WC run on CaCoF6 (space group R-3m) finished: density of states within about 0.2 eV of the Fermi level = 0.645 states/eV per atom, spin polarisation near the Fermi level = -99.92 %, largest spin moment on one atom = 0.726 μB
DFT-HSE06 run on Ag3AsSe4 (space group P-43m), -2.4% biaxial strain in (111), no Poisson relaxation finished: lowest optical phonon at the zone centre (negative if imaginary) = -28.97 cm⁻¹
DFT-PBEsol run on SrP4 (space group P21/c) finished: lowest optical phonon at the zone centre (negative if imaginary) = 31.35 cm⁻¹
MACE-MPA-0 (machine-learned potential) run on SrAg2SiSTe3 (space group Cm), with the lattice vectors of BaAg2SiSTe3 (remark: without LO-TO splitting) finished: highest zone-center phonon frequency = 437 cm⁻¹
DFT-HSE06 run on Hf2BSe (space group R3m) finished: volume = 16.9 Å³ per atom
PET-MAD-S 1.6 (machine-learned potential) run on InAlBP3 (space group Cm) finished: formation energy = -0.32 eV per atom
DFT-r2SCAN run on Y2ZrAl6 (space group P6/mmm), with the lattice vectors of Sc2ZrAl6 finished: resistivity at 300 K = 12.4 μΩ cm
TM run on ordered Sr0.5Ca0.5AgP (space group P-3m1) (remark: doubtful: the gap is so narrow that the bands may be inverted) finished: mean electron effective mass = 0.38 electron masses
vdW-DF2 run on BaV2PdO8 (space group P-3), +2% (11-20) biaxial strain finished: energy relative to the unstrained cell = 2.805 meV/atom, mean in-plane stress, positive in tension = 1.649 GPa
DFT-PBEsol run on MgHgZnS3 (space group Pmm2) (remark: without LO-TO splitting) finished: highest zone-center phonon frequency = 380 cm⁻¹
PET-OMat-S (machine-learned potential) run on Ag2CdSnSTe3 (space group Cm), -2% uniaxial strain along [010] (remark: without LO-TO splitting) finished: highest zone-center phonon frequency = 271 cm⁻¹
DFT-r2SCAN run on Sc2HfN2 (space group R-3m) (remark: doubtful) finished: Drude plasma energy (in the basal plane) = 3.222 eV, resistivity times mean free path, ρλ (along c) = 29.76 10⁻¹⁶ Ω m²
AM05 run on MoIr (space group P4/mmm) finished: density of states within about 0.2 eV of the Fermi level = 0.516 states/eV per atom, mean Fermi velocity = 7.320 10⁵ m/s
DFT-PBEsol run on Sr3Bi2O8 (space group R-3m), with the lattice vectors of Sr3V2O8 (remark: without LO-TO splitting) finished: highest zone-center phonon frequency = 824 cm⁻¹
DFT-r2SCAN run on WSi3C4 (space group Amm2) finished: volume = 11.1 Å³ per atom
DFT-r2SCAN run on Hf2TiC3 (space group I4/mmm) finished: elastic constant C33 = 527.1 GPa, elastic constant C44 = 181.8 GPa, Poisson's ratio (Hill average) = 0.197, longitudinal speed of sound in a polycrystal = 6.986 km/s, transverse speed of sound in a polycrystal = 4.292 km/s, elastic Debye temperature = 619.9 K